{"compound": "Bi1 Cs1 F4", "space_group": "#63", "method": "r2SCAN shifted to the HSE06 gap + SOC", "long-wavelength limit of the optical refractive index n∞": 1.61, "high-frequency dielectric constant": 2.59, "refractive index at 589 nm": 1.65, "optical birefringence (λ → ∞)": 0.028, "birefringence value (Δn) at λ = 589 nm": 0.044, "V-number": 20}
{"compound": "Sc5Pt2", "space_group": "Ibam", "method": "r2SCAN", "worst-axis ρ0λ [×10⁻¹⁶ Ω m²]": 32.2}
{"compound": "B2 Co3 Tb1", "space_group": "#191", "method": "r2SCAN", "remark": "metallic, and in good metals electrons carry most of the heat", "B/G": 1.50, "speed of sound (longitudinal) [km/s]": 6.54, "transverse speed of sound [km/s]": 3.88, "vm [km/s]": 4.30, "T_Debye [K]": 580, "lower limit of lattice thermal conductivity [W/(m·K)]": 1.6}
{"compound": "Al3 Y5", "space_group": "#193", "method": "r2SCAN", "magnetic moment per atom [μB/atom]": 0.13}
{"compound": "InPaV2O8", "space_group": "I-4", "method": "r2SCAN", "number of 5s electrons per indium atom in filled states": 0.5, "In 5s-band center vs. VBM (occupied states) [eV]": -7.35, "number of 5p electrons per indium atom in filled states": 0.7, "In 5p-band center vs. VBM (occupied states) [eV]": -6.08, "number of 6d electrons per protactinium atom in filled states": 1.5, "Pa 6d-band center vs. VBM (occupied states) [eV]": -6.12}
{"compound": "Al1 Rh1 Zn2", "space_group": "#119", "method": "r2SCAN", "interband ε2 averaged over 800–2500 nm": 18}
{"compound": "Pt7ZnBi2P2", "space_group": "I4/mmm", "method": "r2SCAN", "optical dielectric constant (real part, 633 nm)": -10, "imaginary part of the dielectric function at 633 nm": 31}
{"compound": "Rh1 Zn5 Zr6", "space_group": "#71", "method": "r2SCAN", "modulus of rigidity [GPa]": 40.2, "Young's modulus of elasticity [GPa]": 109, "Poisson's ratio (μ)": 0.35, "calculated density [g/cm3]": 7.41, "B [GPa]": 122, "elastic anisotropy (universal index)": 0.98}